First-principles data

## Ru(EtCp)2 adsorbed on a free monolayer of WSe2, molecular adsorption, coverage 0.66 nm⁻²
r²SCAN+rVV10 results
remark: not checked against measurements
energy of adsorption, negative when adsorption is favorable: -0.67 eV

## HF + chlorinated monoclinic HfO2(-111) system with 2.3 terminal and 6.9 bridging Cl per nm², molecular adsorption, coverage 0.76 nm⁻²
RPA@PBEsol//r²SCAN+rVV10 results
remark: not checked against measurements; at best metastable, as a reacted form is lower in r2SCAN+rVV10
energy of adsorption, negative when adsorption is favorable: -0.25 eV

## Mo(C6H6)2 adsorbed on Si(100)-(2×1), with one OH and one H on each dimer, and every OH on the same side of the row, coverage 0.85 per nm², intact
HSE06-D3//r²SCAN+rVV10 results
remark: not checked against measurements; the gap nearly closes, so it's sensitive to the cell and method
energy of adsorption, negative when adsorption is favorable: -0.76 eV

## TaI5 adsorbed on hydroxylated α-Al2O3(0001), with 15.3 bridging OH per nm², coverage 0.73 per nm², intact
HSE06-D3//r²SCAN+rVV10 results
remark: not checked against measurements; a bond of the surface opens
energy of adsorption, negative when adsorption is favorable: -2.12 eV

## HF on suspended monolayer hexagonal BN, molecular adsorption, coverage 0.74 nm⁻²
RPBE-D3//r²SCAN+rVV10 results
remark: not checked against measurements
energy of adsorption, negative when adsorption is favorable: -0.21 eV

## AsH3(ads) on TiN(111) with NH termination, one NH on every next nitrogen lattice site, molecular adsorption, coverage 1.08 nm⁻²
rev-vdW-DF2 results
remark: not checked against measurements; an idealized termination
energy of adsorption, negative when adsorption is favorable: -0.20 eV

## CH2CHOH adsorbed on Ni(111)
r²SCAN+rVV10//rev-vdW-DF2 results
remark: the same calculation in rev-vdW-DF2 missed its lab check
Ead (negative = bound): -1.24 eV
formation energy referenced to gas-phase CH4, H2O and H2: 2.04 eV

## HCl adsorbate on an unpassivated Si0.5Ge0.5(100) substrate, p(2×2) buckled-dimer reconstruction, molecular adsorption, coverage 0.82 nm⁻²
RPBE-D3//r²SCAN+rVV10 results
remark: the same calculation in r2SCAN+rVV10 missed its lab check; one random arrangement of the alloy; at best metastable, as a reacted form is lower in r2SCAN+rVV10
energy of adsorption, negative when adsorption is favorable: -0.27 eV

## Ta(NMe2)5 adsorbed on Ru(0001), with a full layer of H in fcc hollows, molecular adsorption, coverage 0.99 nm⁻²
rev-vdW-DF2 results
remark: not checked against measurements; at best metastable, as a reacted form is lower in r2SCAN+rVV10
energy of adsorption, negative when adsorption is favorable: -0.89 eV

## CH4 on an a-SiO2 slab with a surface density of 4.1 F per nm², molecular adsorption, coverage 0.69 nm⁻²
rev-vdW-DF2//r²SCAN+rVV10 results
remark: not checked against measurements; one small patch, and a learned potential made the glass; the surface is metastable, as it has a lower form
energy of adsorption, negative when adsorption is favorable: -0.19 eV

## SiHI3 adsorbed on Si-terminated tetragonal MoSi2(112)
optB88-vdW//rev-vdW-DF2 results
remark: the same calculation in rev-vdW-DF2 missed its lab check; a pose with a barely broken bond is lower; some starts fell apart, so it may be short-lived
Ead (negative = bound): -0.88 eV
formation energy referenced to gas-phase HI, SiH4 and H2: -2.94 eV

## atomic Cl on the bare rutile TiO2(110) surface, surface coverage 0.87 /nm²
rev-vdW-DF2//r²SCAN+rVV10 results
remark: not checked against measurements; a self-trapped state could be lower; the gap nearly closes, so it's sensitive to the cell and method; depends on the slab's thickness; a bond of the surface opens
energy of adsorption, negative when adsorption is favorable: -1.09 eV
adsorption energy relative to ½ Cl2: 0.32 eV

## butanal adsorbed on bare α-MoO3(010), coverage 0.77 per nm², intact
r²SCAN+rVV10 results
energy of adsorption, negative when adsorption is favorable: -0.52 eV

## SiCl3N(CH3)2 adsorbed on Si/Ti-terminated C54-TiSi2(131) (axes a < b < c)
r²SCAN+rVV10//rev-vdW-DF2 results
remark: the same calculation in rev-vdW-DF2 missed its lab check
Ead (negative = bound): -1.27 eV
E_form relative to CH4, NH3, SiH4, HCl and H2 gases: -2.28 eV

## ZrCl4 adsorbed on an amorphous Si2N2O surface terminated with 1.7 NH2, 3.4 OH and 3.4 NH groups per nm², molecular adsorption, coverage 0.85 nm⁻²
r²SCAN+rVV10 results
remark: not checked against measurements; one small patch, and a learned potential made the glass; the surface is metastable, as it has a lower form
energy of adsorption, negative when adsorption is favorable: -1.76 eV

## thiophene adsorbed on β-Si3N4(0001) with 6.0 F and 6.0 NH per nm², molecular adsorption, coverage 0.67 nm⁻²
RPBE-D3//r²SCAN+rVV10 results
remark: not checked against measurements
energy of adsorption, negative when adsorption is favorable: -0.44 eV

## CF2CCHCCF adsorbed on Al-terminated θ-CuAl2(001)
rev-vdW-DF2 results
remark: this method missed its lab check
Ead (negative = bound): -4.50 eV
formation energy referenced to gas-phase HF, CH4 and H2: 8.16 eV

## BHBr2 adsorbed on the Mo(321) surface
RPBE//rev-vdW-DF2 results
remark: the same calculation in rev-vdW-DF2 missed its lab check
Ead (negative = bound): -1.84 eV
formation energy referenced to gas-phase HBr, BH3 and H2: -3.27 eV

## AlMe2Cl adsorbed on hydroxylated bixbyite Y2O3(111), with 3.1 bridging OH per nm², coverage 0.52 per nm², intact
RPA+rSE@PBEsol//r²SCAN+rVV10 results
remark: not checked against measurements; counts from the monomer, though the vapour can be largely dimers
energy of adsorption, negative when adsorption is favorable: -3.22 eV

## Co/Si-terminated CoSi(100) with adsorbed CH3
optB88-vdW//rev-vdW-DF2 results
remark: the same calculation in rev-vdW-DF2 missed its lab check
Ead (negative = bound): -2.23 eV
formation energy referenced to gas-phase CH4 and H2: 0.18 eV

## Ta((CH3)3CN)(N(CH3)2)3 adsorbed on N-terminated ε-TaN(10-11)
optB88-vdW//rev-vdW-DF2 results
remark: the same calculation in rev-vdW-DF2 missed its lab check; some starts fell apart, so it may be short-lived
Ead (negative = bound): -4.31 eV
formation energy relative to Ta(s), CH4(g), NH3(g) and H2(g): 3.06 eV

## N2H4 on Rh(111) in the presence of preadsorbed acac (1.9 ligands/nm²), 1.57 nm² cell, acac: acetylacetonate
RPBE//rev-vdW-DF2 results
remark: the same calculation in rev-vdW-DF2 missed its lab check on clean surfaces
Ead (negative = bound): -0.78 eV

## SiF2/(2×2)-O/Ir(111) with a quarter monolayer of fcc-site O, molecular adsorption, coverage 0.98 nm⁻²
vdW-DF2 results
remark: not checked against measurements; a bond of the surface opens
energy of adsorption, negative when adsorption is favorable: -2.61 eV

## HF on hydroxylated wz-ZnO(0001) with 5.6 nm⁻² bridging OH, molecular adsorption, coverage 0.92 nm⁻²
HSE06-D3//r²SCAN+rVV10 results
remark: not checked against measurements; the slab has an unscreened polarization field; at best metastable, as a reacted form is lower in r2SCAN+rVV10
energy of adsorption, negative when adsorption is favorable: -0.46 eV

## Cp2Ru on a clean Al(111) surface, molecular adsorption, coverage 0.91 nm⁻²
r²SCAN+rVV10 results
remark: this method missed its lab check
energy of adsorption, negative when adsorption is favorable: -0.52 eV

## RuO4 on the fluorinated β-Ga2O3(010) surface carrying 2.9 terminal and 8.7 bridging F atoms per nm², molecular adsorption, coverage 0.73 nm⁻²
rev-vdW-DF2//r²SCAN+rVV10 results
remark: not checked against measurements; the surface is metastable, as it has a lower form
energy of adsorption, negative when adsorption is favorable: -0.80 eV

## SiH2I2/CoSi2(111) (Si-terminated, Si precoverage 16.1 nm⁻²), slab cell with a surface area of 1.12 nm²
rev-vdW-DF2 results
remark: this method missed its lab check on clean surfaces
Ead (negative = bound): -0.52 eV
change in adsorbate binding energy from the clean surface (positive = weakened, negative = strengthened): 0.01 eV

## NO adsorbate on non-crystalline InGaZnO4 with an areal density of 6.9 OH groups per nm², molecular adsorption, coverage 0.86 nm⁻²
rev-vdW-DF2//r²SCAN+rVV10 results
remark: not checked against measurements; one small patch, and a learned potential made the glass; the surface is metastable, as it has a lower form
energy of adsorption, negative when adsorption is favorable: -0.32 eV

## InMe3 adsorbed on hydroxylated rutile SnO2(110), with 4.7 terminal OH and 4.7 bridging OH per nm², coverage 0.78 per nm², intact
rev-vdW-DF2//r²SCAN+rVV10 results
remark: not checked against measurements; depends on the slab's thickness; at best metastable, as a reacted form is lower in r2SCAN+rVV10
energy of adsorption, negative when adsorption is favorable: -0.68 eV

## AlHI2 adsorbed on the Cu(111) surface
RPBE//rev-vdW-DF2 results
remark: the same calculation in rev-vdW-DF2 missed its lab check
Ead (negative = bound): -0.92 eV
formation energy relative to Al(s), HI(g) and H2(g): -2.37 eV

## H2S on GaN(0001) terminated by a 3:1 mix of NH2 and NH3 on the top Ga atoms, molecular adsorption, coverage 0.95 nm⁻²
ωB97M-V//r²SCAN+rVV10 results
remark: not checked against measurements; the slab has an unscreened polarization field
energy of adsorption, negative when adsorption is favorable: -0.24 eV

## HexSH adsorbed on bare Cu2O(111), molecular adsorption, coverage 0.81 nm⁻²
r²SCAN+rVV10 in VASP results
remark: not checked against measurements
energy of adsorption, negative when adsorption is favorable: -2.15 eV